Calculated properties

| Compound | Space group | Functional | Computed largest gap near E<sub>F</sub> [eV] | Computed E<sub>LUMO</sub> − E<sub>HOMO</sub> [eV] |
|---|---|---|---|---|
| rock salt barium telluride | No. 225 | DFT (LDA) | 1.315 | 1.315 |
| Te<sub>2</sub>GeO<sub>6</sub> | No. 14 | DFT (PBEsol) | 3.692 | 3.692 |